DFT results

| Formula | System | Functional | Remark | Result |
|---|---|---|---|---|
| gaseous SiH3(hfac) | name: (hexafluoroacetylacetonato)silane | B2GP-PLYP-D3(BJ)//ωB97X-D3(BJ) | not checked against measurements | vertical IP 10.60 eV; adiabatic IE to a weakly bound cationic complex of fragments 9.14 eV; vertical electron affinity (VEA) 1.06 eV; adiabatic electron affinity (AEA) 1.91 eV; vertical electron detachment energy of the anion 2.69 eV |
| gaseous GeOCl2 | name: dichlorooxogermanium | B2GP-PLYP-D3(BJ)//ωB97X-D3(BJ) | - | vertical IP 11.00 eV |
| gaseous HNEtMe | name: ethylmethylamine | CCSD(T)//ωB97X-D3(BJ) | - | vertical IP 8.88 eV; first adiabatic ionization energy 8.16 eV |
| gaseous GaCl3(NH3) | name: amminetrichlorogallium | ωB97M-V//ωB97X-D3(BJ) | not checked against measurements | vertical IP 11.08 eV; first adiabatic ionization energy 10.25 eV; vertical electron affinity (VEA) 0.04 eV; adiabatic electron affinity (anion is a weakly bound complex of fragments) 0.89 eV; VDE (fragmented anion, loosely held together) 3.49 eV |
| gaseous Ge(NH2)3 | name: triamidogermanium | ωB97M-V//ωB97X-D3(BJ) | not checked against measurements | vertical IP 7.31 eV; first adiabatic ionization energy 6.03 eV; vertical electron affinity (VEA) 0.80 eV; adiabatic electron affinity (AEA) 1.54 eV; vertical electron detachment energy of the anion 2.07 eV |
| gaseous Hf(NMe2)2(OMe) | name: bis(dimethylamido)(methoxo)hafnium | r2SCAN-D4//ωB97X-D3(BJ) | not checked against measurements | vertical IP 5.79 eV; first adiabatic ionization energy 5.48 eV; vertical electron affinity (VEA) 0.06 eV; adiabatic electron affinity (AEA) 0.08 eV; vertical electron detachment energy of the anion 0.24 eV |
| gaseous Sn(NHMe)(NEtMe) | name: (ethylmethylamido)(methylamido)tin | ωB97M-V//ωB97X-D3(BJ) | not checked against measurements | vertical IP 7.66 eV; first adiabatic ionization energy 7.15 eV; adiabatic electron affinity (AEA) 0.28 eV; vertical electron detachment energy of the anion 0.67 eV |
| gaseous Zr(NEtMe)2 | name: bis(ethylmethylamido)zirconium | B2GP-PLYP-D3(BJ)//ωB97X-D3(BJ) | not checked against measurements; a ground state's spin is unsure | vertical IP 5.49 eV; IE_ad (rearranged cation structure) 4.94 eV |
| gaseous SnCl3(OSiMe3) | name: trichloro(trimethylsiloxo)tin | r2SCAN-D4//ωB97X-D3(BJ) | not checked against measurements | vertical IP 9.79 eV; first adiabatic ionization energy 9.06 eV; vertical electron affinity (VEA) 0.98 eV; adiabatic electron affinity (AEA) 2.42 eV; vertical electron detachment energy of the anion 3.59 eV |
| gaseous InMe2(CF3) | name: dimethyl(trifluoromethyl)indium | B2GP-PLYP-D3(BJ)//ωB97X-D3(BJ) | not checked against measurements | vertical IP 9.74 eV; first adiabatic ionization energy 8.40 eV; vertical electron affinity (VEA) 0.12 eV; adiabatic electron affinity (AEA) 0.90 eV; vertical electron detachment energy of the anion 1.78 eV |
| gaseous GeF3 | name: trifluorogermyl radical | CCSD(T)//ωB97X-D3(BJ) | not checked against measurements | vertical IP 11.47 eV; first adiabatic ionization energy 10.03 eV; vertical electron affinity (VEA) 3.04 eV; adiabatic electron affinity (AEA) 3.77 eV; vertical electron detachment energy of the anion 4.54 eV |
| gaseous HfCl3Br | name: bromotrichlorohafnium | B2GP-PLYP-D3(BJ)//ωB97X-D3(BJ) | not checked against measurements | vertical IP 11.28 eV; first adiabatic ionization energy 10.90 eV; vertical electron affinity (VEA) 0.49 eV; adiabatic electron affinity (AEA) 1.11 eV; vertical electron detachment energy of the anion 2.20 eV |
| gaseous OsBr4 | name: osmium tetrabromide | CCSD(T)//ωB97X-D3(BJ) | not checked against measurements; a ground state's spin is unsure | vertical IP 8.69 eV; first adiabatic ionization energy 8.72 eV; vertical electron affinity (VEA) 2.53 eV; adiabatic electron affinity (AEA) 3.69 eV |
| gaseous SbHMe | name: hydrido(methyl)antimony | ωB97M-V//ωB97X-D3(BJ) | not checked against measurements | vertical IP 8.03 eV; first adiabatic ionization energy 7.99 eV; vertical electron affinity (VEA) 1.00 eV; adiabatic electron affinity (AEA) 1.06 eV; vertical electron detachment energy of the anion 1.06 eV |
| gaseous TiF(OH)2 | name: fluorodihydroxotitanium | B2GP-PLYP-D3(BJ)//ωB97X-D3(BJ) | not checked against measurements | vertical IP 8.17 eV; first adiabatic ionization energy 7.89 eV; vertical electron affinity (VEA) 0.17 eV; adiabatic electron affinity (AEA) 0.34 eV; vertical electron detachment energy of the anion 0.90 eV |
| gaseous HfCp(OH)3 | name: (cyclopentadienyl)trihydroxohafnium | r2SCAN-D4//ωB97X-D3(BJ) | not checked against measurements | vertical IP 8.70 eV; first adiabatic ionization energy 8.07 eV |